Simulation summary

RbRhSe2 (R3m) | HSE06 | theoretical minimum direct energy gap 2.018 eV
GaAl3As3Sb (Cm), -1% biaxial strain in the (100) plane | SevenNet-l3i5 (machine-learned potential) (remark: without LO-TO splitting) | highest phonon wavenumber at q = 0 (without LO–TO splitting) 336 cm⁻¹